CuBeGaSe3 [Cm], Se vacancy, site 2a at 0.49 0 0.73 | r2SCAN with HSE06 band edges | N_unpaired (q = 0) 0.00 | N_unpaired (q = -1) 1 | N_unpaired (q = -2) 0.00
SrY2O4 [No. 62], Cl_O center, Wyckoff site 4c, atomic coordinates 0.07, 0.25, 0.58 | r2SCAN with HSE06 band edges (remark: further charges may be stable) | N_unpaired (q = +1) 0.00 | N_unpaired (q = 0) 1
AgPO3 [No. 14], Eu_Ag center | r2SCAN with HSE06 band edges (remark: further charges may be stable) | N_unpaired (q = +2) 6 | N_unpaired (q = +1) 7 | N_unpaired (q = 0) 8
ZnInAlO4 [No. 63], Mn_Zn center | r2SCAN with HSE06 band edges (remark: further charges may be stable) | N_unpaired (q = +2) 3 | N_unpaired (q = +1) 4 | N_unpaired (q = 0) 5
BiSbTe3 [No. 160], vanadium dopant on a Sb site | r2SCAN+rVV10 with HSE06 band edges | N_unpaired (q = 0) 2 | N_unpaired (q = -1) 3
BaGa2Ge2O8 [No. 14], Al_Ge center, on the 4e position, fractional coordinates 0.06, 0.08, 0.74 | r2SCAN with HSE06 band edges (remark: further charges may be stable) | N_unpaired (q = 0) 1 | N_unpaired (q = -1) 0.00
Rb4ThMo4O16 [No. 15], H_i center | r2SCAN with HSE06 band edges | N_unpaired (q = +1) 0.00 | N_unpaired (q = 0) 1 | N_unpaired (q = -1) 0.00
KB21H18 [No. 5], V_B center, Wyckoff site 4c, atomic coordinates 0.24, 0.19, 0.37 | r2SCAN with HSE06 band edges | N_unpaired (q = +1) 0.00 | N_unpaired (q = 0) 1 | N_unpaired (q = -1) 0.00